First-principles data

Calculations on a C atom (in C3H9OSi; bonded to 3 H and O) of the adsorbed product of the step O-SiMe3* + H2O2 → O-SiMe2(OMe)* + H2O (earlier: SiMe3(NMe2) binds at O-H and loses NMe2 as HNMe2) on silanol-terminated SiO$_2$ (α-cristobalite, (101) face) with 4.9 single ≡Si–OH sites per nm² (coverage 0.61 per nm²) with PBEsol ΔSCF on r2SCAN+rVV10 geometries (remark: its lab check passed, but had no case like this; the product may have lower forms) yield a core-level C 1s binding energy (from the vacuum level of the adsorbate-free surface, calibrated to one measured line) of 292.13 eV.